Calculated properties

Compound, Space group, Case, Method, Remark, Result
antimony at the coincidence-lattice interface between the (110) face of Mo and the (0001) face of Ru, -, "most open Mo site substituted, 1 solute/1.05 nm², supercell of 15:16 surface cells, relative rotation 24.7°, strain in Ru 3% and 0.9%", r2SCAN, "not checked against measurements; an idealized interface, with no sites tried inside the Ru", segregation energy from substitutional solution in bulk molybdenum (negative when the solute is bound) -0.51 eV
a-InGaZnO (In:Ga:Zn = 2:3:1), -, "Ga atom (bonded to 5 O; 3.76 Å from the defect) at an O vacancy (charge +2; the missing O was bonded to 1 In and 2 Ga; nearest metals Ga at 1.9 Å, Ga at 2.3 Å, In at 2.5 Å, In at 3.0 Å and Ga at 3.2 Å)", r2SCAN, such values missed their lab check; a learned potential made the glass, C_Q(⁷¹Ga) 9.3 MHz; asymmetry η_Q of the quadrupole coupling tensor 0.72
freestanding (100)-oriented antipolar Pbca HfO₂ thin film with a thickness of 6 cation layers, -, "reference cell for hkl: 10.0 × 5.2 × 5.0 Å, adsorbate loading per face: 2 HF per 26 Å²", r2SCAN+rVV10, not checked against measurements; the bare film is only metastable, ΔE per adsorbed HF with respect to the clean film (negative when adsorption is favored) -2.622 eV
gaseous Ti(OiPr)3, -, name: triisopropoxotitanium, G0W0@ωB97X-D3(BJ)//ωB97X-D3(BJ), not checked against measurements, "BE of occupied level 1 (levels counted from the highest, degeneracies grouped) 6.9 eV; BE of occupied level 2 (levels counted from the highest, degeneracies grouped) 9.6 eV; BE of occupied level 3 (levels counted from the highest, degeneracies grouped) 10.0 eV; BE of occupied level 4 (levels counted from the highest, degeneracies grouped) 10.3 eV; BE of occupied level 5 (levels counted from the highest, degeneracies grouped) 10.5 eV; BE of occupied level 6 (levels counted from the highest, degeneracies grouped) 12.7 eV"
a-InGaZnO₄ (cooling rate 270 K/ps), -, "O atom (neighbours Ga at 1.80 Å (which has 4 O), Zn at 1.93 Å (4 O), In at 2.25 Å (6 O)), quenched structure 4, no defects, broadening of 1 eV, energy axis shifted so the ZnO peak matches experiment", r2SCAN with half a core hole, such values missed their lab check; a learned potential made the glass, "O K-edge absorption onset at a cross section of 0.25 Mb 531.24 eV; centroid energy of the O K-edge absorption spectrum between 528 and 548 eV 538.83 eV; E_peak (O K-edge XAS, peak 1 of 5) 533.6 eV; O K-edge absorption peak energy (2nd of 5 peaks) 537.3 eV; oxygen K-edge NEXAFS peak position (3rd peak out of 5) 538.7 eV; X-ray absorption peak energy E_p (O K edge, 4th of 5 peaks) 540.2 eV"
Si-terminated hexagonal MoSi₂(101̄1) slab with B in a subsurface interstitial position, -, "1.4 B atoms/nm², lowest-energy site within 2.15 Å below the surface", rev-vdW-DF2, -, largest atomic displacement in the host lattice 0.48 Å; host strain energy E_strain 1.21 eV
Al(CH₃)₃* → Al(CH₃)₂* + CH₃* on N(CH₃)₂-precovered (4.3 nm⁻²) Al/Sc-terminated Al₃Sc(111), -, slab area 1.16 × 10⁻¹⁴ cm² per cell, r2SCAN+rVV10//rev-vdW-DF2, "the same calculation in rev-vdW-DF2 missed its lab check on clean surfaces' barriers; the saddle has no imaginary mode on a rigid slab; the layer rearranges into a higher form than its reference, and a lower one may exist; the barrier may be too low, as DFT didn't follow the whole path", "E_TS − E(separately adsorbed products) 1.33 eV; apparent activation barrier, referenced to the gas-phase reactant 0.28 eV"
NiSi2, Fm-3m, "Na migration by the vacancy mechanism, on Si's site, paired with a vacancy of Si", RPBE on r2SCAN geometries, not checked against measurements; activation energies built on it missed their lab check, "activation energy for migration in three dimensions 1.40 eV; peak energy of the highest impurity–vacancy exchange step, measured from the most strongly bound impurity–vacancy pair 1.40 eV"